First-principles data

According to LDA, AlPS4 (space group I-4) has a harmonic mean of the directional hole effective masses of 0.763 m0, a GH of 19.35 GPa, a Young's modulus (Voigt–Reuss–Hill average) of 48.52 GPa, an elastic modulus C11 of 56.49 GPa and an elastic modulus C12 of 6.22 GPa. At the r2SCAN+D3(BJ)-ATM level, Ca4AsSeSCl (space group I-4m2) (remark: without LO-TO splitting) shows a highest Γ-point phonon frequency of 233 cm-1.